compound, symmetry, system, theory, remark, result
SnxMn1−xS (x = 0.75), #62, statistically disordered mixed crystal, r2SCAN+rVV10, "The cell didn't keep the structure that is given, since its atoms moved up to 1.4 Å from their sites, so its values are those of a distorted form", mean lengths of the given structures bonds (Sn–S) 2.89 Å; mean lengths of the given structures bonds (Mn–S) 2.64 Å
HfO2, #29, (Ti_Hf–Si_Hf) defect complex, DFT-HSE06, Si_Hf–Ti_Hf(-4) may not be converged, binding energy (positive if they attract) (Si_Hf(-2) + Ti_Hf(-2) → Si_Hf–Ti_Hf(-4)) -0.34 eV